First-principles data

- low-density non-crystalline InGaZnO4 (mass density 5.24 g/cm³), Zn atom (bonded to 5 O at 1.99 to 2.29 Å), defect-free, melt-quenched sample 5: r2SCAN with semicore states (remark: such values missed their lab check; a learned potential made the glass) C_Q (e²qQ/h) of ⁶⁷Zn 19.0 MHz